Computed values

Crystal	Symmetry	Case	Functional	a-axis lattice thermal conductivity of a single 100 nm grain [W m-1 K-1]	Intragranular κ_lat along the b axis (grain size 100 nm) [W m-1 K-1]	c-axis lattice thermal conductivity of a single 100 nm grain [W m-1 K-1]
trigonal Ba3Ta2VO9	P-3m1, #164	calculated at 300 K	r2SCAN+U	5.1	5.1	4.2